Compound & Space group & Case & Functional & Valence band maximum below the vacuum level [eV] & measured \\
\hline
CdTe(1 0 0) surface & Pmmn & film thickness 11.5 Å & HSEsol+SOC & 5.7 & CdTe (F-43m): ionisation energy = 5.8 eV \\
CuPS(0 1 0) surface & Pnma & film thickness 3.5 Å & DFT-LDA & 5.4 & - \\
LaYAsSb(11-20) surface & R3m & film thickness 4.3 Å & r²SCAN+SOC & 4.3 & - \\
InP(1 0 0) surface & P4_2/mnm & film thickness 10.8 Å & HSE12s & 5.7 & InP (F-43m): ionisation energy = 5.65 eV ((100) face, cleaned and annealed surface, UV photoemission) \\